DFT results

1. ScBa2O3F (P4/nmm): r²SCAN Pugh ratio (K/G) 2.13, compressional wave velocity 5.22 km/s, S-wave velocity VS 2.80 km/s, mean acoustic wave velocity 3.13 km/s, Debye temp. 364 K, lower limit of lattice thermal conductivity 0.92 W/mK
2. Mo2Nb4Ti3 (C2/m): r²SCAN (remark: metallic, and in good metals electrons carry most of the heat) Pugh ratio (K/G) 4.46, compressional wave velocity 5.26 km/s, S-wave velocity VS 2.18 km/s, mean acoustic wave velocity 2.47 km/s, Debye temp. 286 K, lower limit of lattice thermal conductivity 0.81 W/mK
3. Pd20Sr3P6 (Fm-3m): r²SCAN (remark: metallic, and in good metals electrons carry most of the heat) Pugh ratio (K/G) 3.85, compressional wave velocity 4.58 km/s, S-wave velocity VS 2.01 km/s, mean acoustic wave velocity 2.27 km/s, Debye temp. 268 K, lower limit of lattice thermal conductivity 0.75 W/mK
4. AlRh5Ti4 (P4/mmm): r²SCAN (remark: metallic, and in good metals electrons carry most of the heat) Pugh ratio (K/G) 3.22, compressional wave velocity 5.88 km/s, S-wave velocity VS 2.75 km/s, mean acoustic wave velocity 3.10 km/s, Debye temp. 379 K, lower limit of lattice thermal conductivity 1.1 W/mK
5. PdY4S3 (Cmmm): r²SCAN (remark: metallic, and in good metals electrons carry most of the heat) Pugh ratio (K/G) 1.92, compressional wave velocity 5.29 km/s, S-wave velocity VS 2.93 km/s, mean acoustic wave velocity 3.27 km/s, Debye temp. 347 K, lower limit of lattice thermal conductivity 0.79 W/mK
6. Ga3NiCa3Ge2 (P-62m): r²SCAN (remark: metallic, and in good metals electrons carry most of the heat) Pugh ratio (K/G) 1.40, compressional wave velocity 5.10 km/s, S-wave velocity VS 3.08 km/s, mean acoustic wave velocity 3.41 km/s, Debye temp. 376 K, lower limit of lattice thermal conductivity 0.86 W/mK
7. Mg9CaBa2 (R-3m): r²SCAN (remark: metallic, and in good metals electrons carry most of the heat) Pugh ratio (K/G) 2.24, compressional wave velocity 4.17 km/s, S-wave velocity VS 2.21 km/s, mean acoustic wave velocity 2.47 km/s, Debye temp. 236 K, lower limit of lattice thermal conductivity 0.49 W/mK
8. SnCaSr2S4 (P2/m): r2SCAN+rVV10 Pugh ratio (K/G) 1.68, compressional wave velocity 5.27 km/s, S-wave velocity VS 3.04 km/s, mean acoustic wave velocity 3.37 km/s, Debye temp. 341 K, lower limit of lattice thermal conductivity 0.73 W/mK